Calculations on Ni$_2$Mo$_3$Ru$_3$ in P4mm, no. 99 (on the lattice of W3Mo3Ni2) with MS0 yield an average DOS within approximately ±0.2 eV of the Fermi level of 0.684 states/eV per atom. With rev-vdW-DF2, we obtain for Mo$_2$PtSe$_2$Te$_4$ in P-6m2, no. 187 (+1% biaxial strain in the (0001) plane) an average DOS within approximately ±0.2 eV of the Fermi level of 0.398 states/eV per atom, a strain-induced change in total energy of 1.782 meV atom⁻¹ and an average of the two in-plane principal stresses (tension taken as positive) of 1.214 GPa. Calculations on Ni$_5$Fe$_3$ in P4/mmm, no. 123 (at 6 GPa) with mBEEF yield an average DOS within approximately ±0.2 eV of the Fermi level of 0.579 states/eV per atom, a spin polarization near E$_F$ of -54.49 % and a largest local magnetic moment (spin contribution) of 2.875 μ_B. With HSE06+D3(BJ), we obtain for NbTiS in P4/nmm, no. 129 an average DOS within approximately ±0.2 eV of the Fermi level of 0.349 states/eV per atom. Calculations on Au$_2$GdSi$_2$ in P4/nmm, no. 129 with BEEF-vdW yield an average DOS within approximately ±0.2 eV of the Fermi level of 0.564 states/eV per atom, a spin polarization near E$_F$ of -42.84 % and a largest local magnetic moment (spin contribution) of 6.700 μ_B. With r²SCAN+rVV10, we obtain for Cu$_3$RuNi in Imm2, no. 44 (+1.12% shear strain between [010] and [100]) an average DOS within approximately ±0.2 eV of the Fermi level of 0.880 states/eV per atom. Calculations on NiFe$_7$ in Pmmm, no. 47 with DFT (LDA) yield an average DOS within approximately ±0.2 eV of the Fermi level of 0.922 states/eV per atom, a spin polarization near E$_F$ of -26.90 % and a largest local magnetic moment (spin contribution) of 2.696 μ_B. Calculations on Ga$_2$B$_2$As$_3$Sb in P3m1, no. 156 (-2% biaxial strain in the (10-10) plane) with DFT (LDA) yield an average DOS within approximately ±0.2 eV of the Fermi level of 0.150 states/eV per atom. With HSE12, we obtain for Al$_2$HgNi$_3$ in P4/mmm, no. 123 an average DOS within approximately ±0.2 eV of the Fermi level of 0.257 states/eV per atom. With vdW-DF3-opt2, we obtain for niobium(II) sulfide in I4$_1$md, no. 109 an average DOS within approximately ±0.2 eV of the Fermi level of 0.581 states/eV per atom and a mean carrier speed at the Fermi energy of 4.497 10⁵ m/s. Calculations on AlIn$_2$Se$_4$ in I-4, no. 82 with MGGAC yield an average DOS within approximately ±0.2 eV of the Fermi level of 0.349 states/eV per atom. Calculations on Sn$_2$GePb in I-42d, no. 122 (+1.5% uniaxial strain along [001]) with hybrid DFT (HSE06) yield an average DOS within approximately ±0.2 eV of the Fermi level of 0.037 states/eV per atom. Calculations on B8 aluminium arsenide (-2% biaxial strain in the (0001) plane) with DFT (LDA) yield an average DOS within approximately ±0.2 eV of the Fermi level of 0.228 states/eV per atom, a mean carrier speed at the Fermi energy of 6.169 10⁵ m/s and an average of the two in-plane principal stresses (tension taken as positive) of -3.540 GPa. Calculations on vanadium tetraphosphide in C2/c, no. 15 (+1% biaxial strain in the (100) plane) with DFT (LDA) yield an average DOS within approximately ±0.2 eV of the Fermi level of 0.495 states/eV per atom. Calculations on NiPt$_2$Si$_3$ in R3m, no. 160 (-3% biaxial strain in the (11-20) plane) with DFT (r2SCAN) yield an average DOS within approximately ±0.2 eV of the Fermi level of 0.414 states/eV per atom, a strain-induced change in total energy of 15.18 meV atom⁻¹ and an average of the two in-plane principal stresses (tension taken as positive) of -5.140 GPa. With vdW-DF-cx, we obtain for gold monoselenide in I4/m, no. 87 an average DOS within approximately ±0.2 eV of the Fermi level of 0.288 states/eV per atom. With DFT (r2SCAN), we obtain for In$_6$Au$_3$Pd in P3m1, no. 156 an average DOS within approximately ±0.2 eV of the Fermi level of 0.365 states/eV per atom. Calculations on Mn$_3$N in P6$_3$22, no. 182 with DFT (LDA) (remark: doubtful: the average over energy may be far from the value at the Fermi level itself, and can even change the other way) yield an average DOS within approximately ±0.2 eV of the Fermi level of 1.158 states/eV per atom and a spin polarization near E$_F$ of 8.12 %. With DFT (LDA), we obtain for CoSc$_2$Mg$_2$ in I4/mmm, no. 139 (at 8 GPa) (remark: doubtful) an average DOS within approximately ±0.2 eV of the Fermi level of 0.669 states/eV per atom. Calculations on Sn$_2$AgNi$_3$Sb in Cm, no. 8 (+1.5% biaxial strain in the (100) plane) with DFT (r2SCAN) yield an average DOS within approximately ±0.2 eV of the Fermi level of 0.423 states/eV per atom, a strain-induced change in total energy of 3.620 meV atom⁻¹ and an average of the two in-plane principal stresses (tension taken as positive) of 2.226 GPa. With DFT (r2SCAN), we obtain for Co2Se3 in P21/m (+0.5% uniaxial strain along [001]) an average DOS within approximately ±0.2 eV of the Fermi level of 0.357 states/eV per atom. Calculations on Al$_2$MgB$_6$ in P6/mmm, no. 191 with WC yield an average DOS within approximately ±0.2 eV of the Fermi level of 0.092 states/eV per atom. With DFT (PBEsol), we obtain for Ru$_4$Ag$_3$ in R-3m, no. 166 an average DOS within approximately ±0.2 eV of the Fermi level of 0.983 states/eV per atom. Calculations on Fe$_3$Ta$_2$Hf in P4/mmm, no. 123 with DFT (r2SCAN) yield an average DOS within approximately ±0.2 eV of the Fermi level of 0.597 states/eV per atom, a spin polarization near E$_F$ of 53.55 %, a Hill shear modulus of 86.11 GPa, a VRH-averaged elastic modulus E of 223.7 GPa, an elastic tensor component C$_{11}$ of 329.0 GPa and an elastic tensor component C$_{12}$ of 117.4 GPa. Calculations on Sn$_7$Rh$_2$Ca in I4/mmm, no. 139 with r²SCAN+rVV10 yield an average DOS within approximately ±0.2 eV of the Fermi level of 0.401 states/eV per atom. Calculations on Al$_2$PtNi in P4/mmm, no. 123 (on the lattice of RhPtAl2) with vdW-DF2 yield an average DOS within approximately ±0.2 eV of the Fermi level of 0.503 states/eV per atom, a mean carrier speed at the Fermi energy of 5.991 10⁵ m/s and a largest local magnetic moment (spin contribution) of 0.000 μ_B. With rMS-RPBEl, we obtain for Ni$_5$Ir in Cmmm, no. 65 an average DOS within approximately ±0.2 eV of the Fermi level of 1.318 states/eV per atom, a spin polarization near E$_F$ of -51.68 % and a largest local magnetic moment (spin contribution) of 0.765 μ_B. With BEEF-vdW, we obtain for Ni$_2$Zr$_3$HfGe$_2$Si$_2$ in Cm, no. 8 (-3% biaxial strain in the (010) plane) (remark: doubtful: the average over energy may be far from the value at the Fermi level itself, and can even change the other way) an average DOS within approximately ±0.2 eV of the Fermi level of 0.510 states/eV per atom. With DFT (PBEsol), we obtain for Ni$_4$Pd$_5$ in Immm, no. 71 (+2% uniaxial strain along [100], other dimensions held) an average DOS within approximately ±0.2 eV of the Fermi level of 1.623 states/eV per atom, a spin polarization near E$_F$ of -75.27 %, a largest local magnetic moment (spin contribution) of 0.810 μ_B, a strain-induced change in total energy of 4.663 meV atom⁻¹ and a longitudinal stress in uniaxial tension (+) or compression (−) of 5.669 GPa. Calculations on Cu$_4$AgNi$_2$Ru in R-3m, no. 166 with DFT (PBEsol) yield an average DOS within approximately ±0.2 eV of the Fermi level of 0.973 states/eV per atom, a spin polarization near E$_F$ of -19.29 % and a largest local magnetic moment (spin contribution) of 0.734 μ_B. With DFT (PBEsol), we obtain for SnSb3 in R-3m (+2% uniaxial strain along [11-20]) an average DOS within approximately ±0.2 eV of the Fermi level of 0.385 states/eV per atom, a strain-induced change in total energy of 1.870 meV atom⁻¹ and a longitudinal stress in uniaxial tension (+) or compression (−) of 1.014 GPa. With DFT (PBEsol), we obtain for BiCuAg in I4/mmm, no. 139 (on the lattice of AgCuSn) an average DOS within approximately ±0.2 eV of the Fermi level of 0.387 states/eV per atom.